crystal & space group & system & theory & remark & result \\
\hline
TaN & P$\bar{6}$2m & Y substituting for Ta (YTa), most stable of the symmetry-inequivalent sites & RPBE on r²SCAN geometries & not checked against measurements; may not be converged with the cell's size & solution energy (against bulk Y and bulk Ta) -0.57 eV \\
alpha-GaN & - & F interstitial adjacent to Fe substituting for Ga (F$_\text{i}$–Fe$_\text{Ga}$), total spin moment of 4 μB in the 0 charge state and 5 μB in the -1 charge state & DD-r²SCAN & the same atoms are lower as another defect & mass-weighted displacement ΔQ between the charge states (0/-1) 1.22 amu^½ Å; largest displacement of an atom between the charge states (0/-1) 0.13 Å \\